Calculated properties

| compound | case | method | remark | result |
|---|---|---|---|---|
| phosphosilicate glass (PSG) with P:Si = 1:8 (Si32P4O74 model) | reaction P=O + HF → P(F)-OH of one molecule with one P=O bond, at one 1.45 Å bond picked for a low product, with the attacked P bonded to 4 O, and the double bond's O to 1 P, with the molecule beside it, before it reacts | r2SCAN+rVV10 | the glass is a bond-switching model | Bader charge on the attacked P atom 3.79 e; Bader charge of the double-bond O -1.47 e; atoms-in-molecules (AIM) net charge of the molecule's fluorine -0.80 e; transferred-H Bader charge 0.74 e |
| Si28B6P4O75 model of BPSG with three B and two P for every 14 Si | reaction P-O + H2 → P-H + H-O of one molecule with one P-O bond, at one 1.56 Å bond picked as typical, with the attacked P bonded to 4 O, and the leaving O to 1 P and 1 Si at an angle of 147° to the bond, in the product | r2SCAN+rVV10 | the glass is a bond-switching model | Bader charge on the attacked P atom 3.50 e; q_Bader(leaving O) -1.53 e; Bader charge on the attacking H atom of the molecule -0.48 e; transferred-H Bader charge 0.70 e |